Calculated properties

According to GGA-PBE, SrPbRu2O6 in Pmma, #51 (Pmma order with 33% unlike pairs) has a density of states within about 0.4 eV of the Fermi energy of 0.514 states/eV per atom, a near-E_F spin polarization of -32.41 %, a largest atomic spin magnetic moment of 1.004 Bohr magnetons and a ΔE vs. Imm2 order of 1.533 meV/atom.
At the GGA-PBE level, La5CoSb3 in P63/mcm, #193 shows a cell parameter a of 9.562 angstrom and a c lattice constant of 6.839 angstrom.
According to PET-MAD-S 1.6 (machine-learned potential), NbW2Mo3 in Cmm2 (-1.5% biaxial strain in the (010) plane) has an energy relative to the unstrained structure of 7.805 meV/atom and a ⟨σ_∥⟩ (tension positive) of -5.250 GPa.
According to GFN1-xTB (tight binding), Si3CGe2 in Imm2, #44 (+1% uniaxial strain along [010]) has a mean atomic volume of 18.3 Å³ per atom.
According to GGA-PBE, Au2HfS3 in Cc, #9 has a mean atomic volume of 28.8 Å³ per atom.
At the GGA-PBE level, Pd3Pb2S2 in R-3m, #166 shows a mean atomic volume of 21.7 Å³ per atom.
At the PET-OMat-S (machine-learned potential) level, Cs3KAg2Sb2 in Pm, #6 shows an E_form of -0.40 eV/atom.
According to PET-OMAD-S (machine-learned potential), Pb5S3Se2 in R-3m, #166 (+1.5% biaxial strain in the (0001) plane) has an energy relative to the unstrained structure of 1.967 meV/atom and a ⟨σ_∥⟩ (tension positive) of 0.796 GPa.